DFT results

rev-vdW-DF2 gives the band of the O-H stretch of weakly hydrogen-bonded OH bonded to Si (2 modes per cell) at the reacting site after the step O-HfCl3* + O → O-HfOCl2* + Cl (earlier: HfCl4 binds at O-H and loses Cl as HCl) on α-cristobalite SiO₂(101) slab bearing 4.9 single silanols (≡Si-OH) per square nanometer of surface (computational cell 1.6 nm² in area) (remark: not checked against measurements; the product may have lower forms) a surface-normal component of the infrared intensity per cell of 22 km/mol.